DFT results

rVV10 gives NbS3Te3W2 [Cm] a density of states within about 0.4 eV of the Fermi energy of 0.372 states/eV per atom.